Calculated properties

HSE12s run on La3N2S (P-3m1) finished: average volume per atom = 20.5 Å3/atom
r2SCAN meta-GGA run on BAlPSb (R3m, No. 160) finished: formation energy per atom = -0.17 eV/atom